Simulation summary

With PBEsol, we obtain for MgZn4SSe4 [I-4m2] a mean atomic volume of 22 Å³ per atom.
With optB86b-vdW, we obtain for Al1 Ga2 In1 P4 [P-4m2] (+0.5% equibiaxial strain in (001)) a mean atomic volume of 22 Å³ per atom.
With optPBE-vdW, we obtain for CoSn [P21/m] a mean atomic volume of 17 Å³ per atom.
With r2SCAN+rVV10, we obtain for Ba1 Ca1 Ni1 [P21/m] (under uniaxial strain of -1% in the [100] direction) a mean atomic volume of 34 Å³ per atom.
Calculations on Cu2Ge4Sb5As [Cm] with HSEsol+SOC yield a mean atomic volume of 26 Å³ per atom.
Calculations on Au2 Ca1 Ga2 Sc1 [P-3m1] (under an applied pressure of 8 GPa) with r2SCAN+SOC yield a mean atomic volume of 18 Å³ per atom.
With r2SCAN+D3(BJ), we obtain for YHBrI [P63mc] (-1% uniaxial strain along [0001]) a mean atomic volume of 24 Å³ per atom.
Calculations on Ag8 In1 Sn3 [Imm2] with PBEsol yield a mean atomic volume of 19 Å³ per atom.